Simulation summary

formula  symmetry  case  theory  remark  highest phonon wavenumber at q = 0 (without LO–TO splitting) [1/cm]
tetragonal Cs<sub>3</sub>RbTe<sub>2</sub>  P-4m2  (001) in-plane biaxial strain of -0.75%  vdW-DF3-opt1  without LO-TO splitting  86